[r2SCAN on HSE06 geometries] c-diindium trioxide, Cr atom occupying an In lattice site (CrIn), charge +2, spin 1/2, on the In site with 6 O at a mean 2.19 Å, about C2 symmetry, nucleus: In with 6 O at 2.12 to 2.32 Å, 3.35 Å from the atom with the most spin, mean of 2 alike: quadrupole coupling eQVzz/h of ¹¹⁵In = -90.8 MHz, net spin on the atom (in its Voronoi cell) = 0.005 electrons
[r2SCAN on HSE06 geometries] InGaZnO4 (indium gallium zinc oxide) in P2/m, O vacancy (VO), Ga and Zn ordered in rows, charge +1, spin 1/2, on the O site with 3 In and 1 Zn at a mean 2.12 Å, about Cs symmetry, nucleus: In with 5 O at 2.12 to 2.20 Å, with the most spin (remark: this charge is never the stable one): quadrupole coupling eQVzz/h of ¹¹⁵In = 165 MHz, net spin on the atom (in its Voronoi cell) = 0.140 electrons
[PBEsol on HSE06 geometries] diamond (carbon), substitutional In atom (InC), charge +1, spin 1, about C3v symmetry, nucleus: In with 12 C at 1.88 to 2.59 Å, part of the defect, 1.93 Å from the atom with the most spin: quadrupole coupling eQVzz/h of ¹¹⁵In = -634 MHz, net spin on the atom (in its Voronoi cell) = 0.140 electrons
[r2SCAN on HSE06 geometries] zincite (zinc monoxide), N-In pair (NO–InZn), charge +1, spin 1/2, about C1 symmetry, nucleus: In with 3 O at 2.05 to 2.07 Å and 1 N at 2.07 Å, part of the defect, 2.07 Å from the atom with the most spin: quadrupole coupling eQVzz/h of ¹¹⁵In = -163 MHz, net spin on the atom (in its Voronoi cell) = -0.004 electrons
[DD-PBE0 on HSE06 geometries] wurtzite GaN in P63mc, In on Ga's site next to interstitial F, charge 0, spin 1/2, about C1 symmetry, nucleus: In with 4 N at 2.12 to 2.14 Å, part of the defect, 3.44 Å from the atom with the most spin (remark: this charge is never the stable one; the sign means little, as η is near 1): quadrupole coupling eQVzz/h of ¹¹⁵In = 84.4 MHz
[DD-PBE0 on HSE06 geometries] rutile SnO2 in P42/mnm, In on Sn's site next to In on Sn's site, charge +1, spin 3/2, about C1 symmetry, nucleus: In with 6 O at 2.06 to 2.29 Å, part of the defect, 2.22 Å from the atom with the most spin (remark: a lower, rearranged state exists; a state with opposed spins is lower; the ground state is unsure): quadrupole coupling eQVzz/h of ¹¹⁵In = 162 MHz, net spin on the atom (in its Voronoi cell) = -0.008 electrons
[r2SCAN on HSE06 geometries] monoclinic HfO2 in P21/c, In on Hf's site next to Lu on Hf's site, charge -1, spin 1/2, about C1 symmetry, nucleus: In with 7 O at 2.11 to 2.38 Å, part of the defect, 2.28 Å from the atom with the most spin (remark: this charge is never the stable one): quadrupole coupling eQVzz/h of ¹¹⁵In = 97.3 MHz, net spin on the atom (in its Voronoi cell) = -0.004 electrons